1. Eu5V3O7S6 (space group Pmmn), Eu-151 Mossbauer data: DFT-r2SCAN mean isomer shift δ with respect to EuF3 -3.3 mm/s
2. Eu3TaAs3O (space group Pnma), Eu-151 Mossbauer data: r2SCAN+rVV10 mean isomer shift δ with respect to EuF3 -10.0 mm/s
3. Eu3Rh (space group Pnma), Eu-151 Mossbauer data: DFT-r2SCAN mean isomer shift δ with respect to EuF3 -4.1 mm/s
4. Eu7H12Br2 (space group P-6), Eu-151 Mossbauer data: DFT-r2SCAN mean isomer shift δ with respect to EuF3 -11.0 mm/s
5. Eu5(BO3)3F (space group Pnma), Eu-151 Mossbauer data: DFT-r2SCAN mean isomer shift δ with respect to EuF3 -13.3 mm/s
6. Eu2Pt3Sn5 (space group Cmc21), 151Eu Mössbauer spectrum: DFT-r2SCAN mean isomer shift δ with respect to EuF3 -9.1 mm/s
7. Eu2(HPO3)3 (space group P-1), 151Eu Mössbauer spectrum: DFT-r2SCAN mean isomer shift δ with respect to EuF3 1.4 mm/s
8. Eu3IrO7 (space group Cmcm), 151Eu Mössbauer spectrum: DFT-r2SCAN mean isomer shift δ with respect to EuF3 -0.2 mm/s
9. Eu4As2O (space group I4/mmm), Eu-151 Mossbauer data: r2SCAN+rVV10 mean isomer shift δ with respect to EuF3 -9.3 mm/s
10. LiEuPS4 (space group I41/acd), Eu-151 Mossbauer data: DFT-r2SCAN mean isomer shift δ with respect to EuF3 -13.8 mm/s
11. Eu3Ir2H12 (space group P-3m1), Eu-151 Mossbauer data: DFT-r2SCAN mean isomer shift δ with respect to EuF3 -12.2 mm/s
12. Eu3GaO6 (space group Cmc21), 151Eu Mössbauer spectrum: DFT-r2SCAN mean isomer shift δ with respect to EuF3 1.5 mm/s
13. Eu5Si3 (space group I4/mcm), 151Eu Mössbauer spectrum: DFT-r2SCAN mean isomer shift δ with respect to EuF3 -6.8 mm/s
14. Eu3O(OH)4 (space group P-3m1), Eu-151 Mossbauer data: r2SCAN+rVV10 mean isomer shift δ with respect to EuF3 -11.0 mm/s
15. Eu4LuSn3S12 (space group Pmc21), Eu-151 Mossbauer data: DFT-r2SCAN mean isomer shift δ with respect to EuF3 -9.5 mm/s
16. Eu2RhSbO7 (space group Imma), Eu-151 Mossbauer data: DFT-r2SCAN mean isomer shift δ with respect to EuF3 -1.5 mm/s
17. Eu5O4(SeO3)2I3 (space group C2/m), Eu-151 Mossbauer data: DFT-r2SCAN mean isomer shift δ with respect to EuF3 -0.5 mm/s
18. NaEu2AlP3 (space group C2/m), 151Eu Mössbauer spectrum: DFT-r2SCAN mean isomer shift δ with respect to EuF3 -10.3 mm/s
19. europous bromide (space group P4/n), Eu-151 Mossbauer data: r2SCAN+rVV10 mean isomer shift δ with respect to EuF3 -14.4 mm/s
20. Eu3Ni13B2 (space group P6/mmm), Eu-151 Mossbauer data: DFT-r2SCAN mean isomer shift δ with respect to EuF3 -2.6 mm/s
21. Eu2PdZn (space group Pmc21), Eu-151 Mossbauer data: DFT-r2SCAN mean isomer shift δ with respect to EuF3 -6.1 mm/s
22. EuMoON2 (space group P1), Eu-151 Mossbauer data: DFT-r2SCAN mean isomer shift δ with respect to EuF3 -8.1 mm/s
23. Eu5Sn2As6 (space group Pbam), Eu-151 Mossbauer data: r2SCAN+rVV10 mean isomer shift δ with respect to EuF3 -10.0 mm/s
24. Eu3Y(PO4)4 (space group Cm), Eu-151 Mossbauer data: DFT-r2SCAN mean isomer shift δ with respect to EuF3 1.2 mm/s